Calculated properties

ZrC (space group Fm-3m), in tension along [111], other stresses relaxed by r2SCAN meta-GGA (remark: past the first instability in r2SCAN) → distance between the Zr-C neighbours that the load stretches most (at 32.5% tensile strain) 2.581 Å, distance between the Zr-C neighbours that the load stretches most (at 35% tensile strain) 2.600 Å, distance between the Zr-C neighbours that the load stretches most (at 37.5% tensile strain) 2.619 Å, distance between the Zr-C neighbours that the load stretches most (at 40% tensile strain) 2.634 Å